Calculations on the reaction Sn-O-H* + SiH3(NiPr2) → Sn-O-SiH3* + HNiPr2 (next cycle's ligand exchange; following O-H* + SnCl4 → O-SnCl3* + HCl and then O-SnCl3* + H2O → O-SnCl2(OH)* + HCl and then O-SnCl2(OH)* + H2O → O-SnCl(OH)2* + HCl and then O-SnCl(OH)2* + H2O → O-Sn(OH)3* + HCl; the grafted Sn is bonded to one O and one OH of the surface) on α-cristobalite SiO2(101) surface with 4.9 single silanol groups/nm² (1.63 nm² cell) with r2SCAN+rVV10 (remark: the starting surface has a lower form) yield a pre-reaction HOMO level of the slab relative to E_vac of -7.86 eV and an E_LUMO of the slab vs. vacuum (before the step) of -2.91 eV.

Calculations on the ligand transfer F* + SiFCl3 → Cl* + SiF2Cl2, which hands Cl to a top Hf atom (originally bonded to 5 F and 3 O) on fluorinated monoclinic HfO2(-111), with 18.3 F per nm² (1.31 nm² cell) with transition-state theory on rev-vdW-DF2//r2SCAN+rVV10 (remark: r2SCAN+rVV10 missed its lab check on barriers; the barrier may be largely the molecule's release from another site; the products lie above the transition state; the starting site has a lower form; the surface is metastable, as it has a lower form) yield a log10 of the rate of passing over the activation barrier in s⁻¹ per available site, gas reactant at 1 Torr, 150 °C of -9.4, a log10 of the rate of passing over the activation barrier in s⁻¹ per available site, gas reactant at 1 Torr, 250 °C of -7.6, a log10 of the rate of passing over the activation barrier in s⁻¹ per available site, gas reactant at 1 Torr, 350 °C of -6.4, a log10 of the rate constant (s⁻¹) from the adsorbed state at 150 °C of -1.4, a log10 of the rate constant (s⁻¹) from the adsorbed state at 250 °C of 1.1 and a log10 of the rate constant (s⁻¹) from the adsorbed state at 350 °C of 2.8.